TASK predicts that Ga8NP7 in P-4m2 has a calculated energy band gap of 1.42 eV. vdW-DF3-opt1 gives TaMo2S2Se4 in P3m1 a DOS within ~0.2 eV of EF of 0.463 states/eV per atom. LDA (VWN) gives CaInMg in No. 129 (at 2 GPa) (remark: doubtful) a DOS within ~0.2 eV of EF of 0.416 states/eV per atom. DFT (r2SCAN) gives Ag2BInS4 in No. 82 a cell volume per atom of 20.2 A^3/atom. hybrid DFT (HSE06) gives F2LiMn3S4 in No. 164 (uniaxial strain ∥ [11-20]: +2%) a magnetization M of 1.20 μ_B/atom. MACE-MPA-0 (machine-learned potential) gives AlRh2Zn in No. 123 (remark: without LO-TO splitting) a highest phonon wavenumber at q = 0 (without LO–TO splitting) of 304 cm-1. GAM gives cubic magnesium peroxide ((001) in-plane biaxial strain of -3%) a softest optical mode frequency at q = 0 (negative if unstable) of 219.7 cm-1. MACE-MPA-0 (machine-learned potential) predicts that CuY3N2S2 in P-4m2 has a softest optical mode frequency at q = 0 (negative if unstable) of 38.54 cm-1. LC-ωPBE gives C4Ge3Ti in No. 156 (keeping the TiSi3C4 lattice) a calculated energy band gap of 5.74 eV. hybrid DFT (HSE06) gives yttrium monocarbide in No. 166 (keeping the YB lattice) (remark: without LO-TO splitting) a highest phonon wavenumber at q = 0 (without LO–TO splitting) of 501 cm-1. N12 gives Ag8Au2InSb in No. 12 (remark: doubtful) a DOS within ~0.4 eV of EF of 0.249 states/eV per atom and a mixing enthalpy with respect to Cmmm AuAg4In and Cmmm AuAg4Sb of -2.323 meV/atom. PET-OMat-S (machine-learned potential) predicts that AuGaSe2 in No. 84 ((110) in-plane biaxial strain of -1%) has a cell volume per atom of 34.3 A^3/atom. DFT (PBEsol) predicts that LiS2Y in No. 123 has a softest optical mode frequency at q = 0 (negative if unstable) of 92.78 cm-1. TM gives Ag2MgSe4Si in No. 121 (uniaxial [001] strain of +3%, laterally clamped) a calculated minimum direct band gap of 0.965 eV. DFT (PBEsol) gives CaCu2GeTe4 in No. 121 (remark: doubtful) an orientationally averaged effective hole mass (harmonic average) of 0.467 m_0. DFT (r2SCAN) gives SrCaAu2Ga2 in P-3m1 a lattice parameter a of 4.563 Å, a c of 7.714 Å, a density ρ of 7.890 g/cm^3 and a mean nearest-neighbour distance of 2.846 Å.